Calculated properties

Q: What does r2SCAN+rVV10 give for antipolar o-HfO2 (Pbca) with 6.25% La cation substitution compensated by 1.56% vacancies on the O sublattice (-2% biaxial strain relative to the polar phase's (111) plane, lowest-energy orientation for this phase, one Hf30La2O63 SQS cell) (remark: not checked against measurements)?
A: The energy relative to the polar o-phase (Pca2_1) film is -8.8 meV per formula unit.

Task: estimate the r2SCAN+rVV10 result for polar orthorhombic (Pca21) ZrO2 (clamped to the polar phase's (101) plane at +1% biaxial strain, in its own lowest orientation) (remark: not checked against measurements).
Answer: energy relative to the polar o-phase (Pca2_1) film -0.4 meV per formula unit

Q: What does PBEsol give for polar orthorhombic (Pca21) HfO2 with Gd on 6.25% of the cation sites and compensating vacancies on 1.56% of the O sites (clamped to the polar phase's (001) plane at +2% biaxial strain, in its own lowest orientation, one quasi-random Hf30Gd2O63 cell) (remark: not checked against measurements)?
A: The energy relative to the polar o-phase (Pca2_1) film is -14.3 meV per formula unit.

Task: estimate the r2SCAN+rVV10 result for monoclinic (P21/c) Hf0.5Zr0.5O2 with Y on 6.25% of the cation sites and Ta on 6.25% of the cation sites (clamped to the polar phase's (001) plane at -2% biaxial strain, in its own lowest orientation, one quasi-random Hf14Zr14Y2Ta2O64 cell) (remark: not checked against measurements).
Answer: energy relative to the polar o-phase (Pca2_1) film -23.3 meV per formula unit

Task: estimate the LDA result for Ba-doped monoclinic ZrO2 (P21/c) with Ba on 6.25% of cation sites and charge-compensating vacancies on 3.12% of O sites (0% biaxial strain relative to the polar phase's (001) plane, lowest-energy orientation for this phase, one Zr30Ba2O62 SQS cell) (remark: not checked against measurements).
Answer: energy relative to the polar o-phase (Pca2_1) film -11.9 meV per formula unit

Task: estimate the r2SCAN result for ZrO2 in the tetragonal P42/nmc structure with Ga replacing 6.25% of the cations, charge-balanced by vacancies on 1.56% of the O sites (0% biaxial strain relative to the polar phase's (001) plane, lowest-energy orientation for this phase, one Zr30Ga2O63 SQS cell) (remark: the same calculation in r2SCAN+rVV10 missed its lab check).
Answer: energy relative to the polar o-phase (Pca2_1) film 2.4 meV per formula unit

Q: What does LDA give for Ce-doped antipolar orthorhombic Pbca ZrO2 with 12.5% of the cation sites occupied by Ce (+2% biaxial strain relative to the polar phase's (111) plane, lowest-energy orientation for this phase, one Zr28Ce4O64 SQS cell) (remark: not checked against measurements)?
A: The energy relative to the polar o-phase (Pca2_1) film is 5.4 meV per formula unit.

Q: What does PBEsol give for polar orthorhombic (Pca21) HfO2 with Sc on 12.5% of the cation sites and compensating vacancies on 3.12% of the O sites (clamped to the polar phase's (111) plane at 0% biaxial strain, in its own lowest orientation, one quasi-random Hf28Sc4O62 cell) (remark: not checked against measurements)?
A: The energy relative to the polar o-phase (Pca2_1) film is 0.0 meV per formula unit.

Task: estimate the r2SCAN result for lanthanum and tantalum co-doped HfO2, antipolar orthorhombic phase (Pbca), at 6.25% and 6.25% of cation sites, respectively (0% biaxial strain relative to the polar phase's (001) plane, lowest-energy orientation for this phase, one Hf28La2Ta2O64 SQS cell) (remark: not checked against measurements).
Answer: energy relative to the polar o-phase (Pca2_1) film -12.2 meV per formula unit

Q: What does r2SCAN+rVV10 give for polar orthorhombic (Pca21) ZrO2 with Sn on 6.25% of the cation sites (-2% biaxial strain relative to the polar phase's (001) plane, lowest-energy orientation for this phase, one Zr30Sn2O64 SQS cell) (remark: not checked against measurements)?
A: The energy relative to the polar o-phase (Pca2_1) film is -20.9 meV per formula unit.

Task: estimate the PBEsol result for antipolar o-HfO2 (Pbca) with 12.5% Gd cation substitution compensated by 3.12% vacancies on the O sublattice (+2% biaxial strain relative to the polar phase's (111) plane, lowest-energy orientation for this phase, one Hf28Gd4O62 SQS cell) (remark: not checked against measurements).
Answer: energy relative to the polar o-phase (Pca2_1) film -10.2 meV per formula unit

Task: estimate the LDA result for polar o-phase (Pca21) ZrO2 containing uncompensated O vacancies at a site concentration of 3.12% (lattice-matched to the (111) plane of the polar phase at -2% biaxial strain, in its own lowest-energy orientation, Zr32O62 supercell) (remark: not checked against measurements).
Answer: energy relative to the polar o-phase (Pca2_1) film 0.0 meV per formula unit